We ran DFT (r2SCAN) on Na3AsS3 (space group P213) and found that its ρ is 2.57 g/cm3, its E_compound − E_competing phases is -56 meV/atom and its cohesive energy (E_coh) is 3.16 eV per atom. In experiments on it, the density is 2.47 g/cm³.
We ran the RPA on the volume (on PBEsol's orbitals) on CuPN2 (space group I-42d) and found that its V_0 (RPA) is 9.64 Å^3/atom.